Computed values

| compound | space group | case | theory | remark | formation energy per atom [eV/atom] |
|---|---|---|---|---|---|
| tetragonal platinum germanide Pt8Ge | I4/mmm, No. 139 | - | PET-OMat-S (machine-learned potential) | - | -0.11 |
| cubic Zn-Sn compound Zn7Sn | Fm-3m, No. 225 | - | HSE06 | doubtful: it includes the strain energy of another functional's geometry | 0.11 |
| tetragonal titanium tantalum oxide TiTaO4 | I-4m2, No. 119 | - | PBEsol | - | -2.94 |
| FeAu7 | I4/mmm | - | BEEF-vdW | doubtful: it includes the strain energy of another functional's geometry | 0.16 |
| monoclinic ordered BiInTe1.5S1.5 | Pm, No. 6 | - | PET-MAD-S 1.6+D3(BJ) (machine-learned potential) | - | -0.47 |
| tetragonal ordered Hf2Pt2Al0.5In0.5Sb | I-4, No. 82 | - | OFR2 | - | -1.02 |
| Cd2HgZn2Te5 | I-4m2 | - | PET-MAD-S 1.6+D3(BJ) (machine-learned potential) | - | -0.47 |
| orthorhombic lutetium germanide LuGe3 | Cmcm, No. 63 | - | PET-MAD-S 1.6 (machine-learned potential) | - | -0.40 |
| tetragonal titanium ruthenium nickel silicide Ti2RuNi2Si5 | I4mm, No. 107 | 56% unlike-species pairs, I4mm ordering | r2SCAN | - | -0.41 |
| monoclinic bismuth indium oxide BiInO3 | P2/m, No. 10 | - | PBEsol | - | -1.13 |
| Pb2GeO4 | I4/mmm | - | r2SCAN | - | -1.44 |
| V3Mn2Al | P4/mmm | - | PBEsol | - | -0.23 |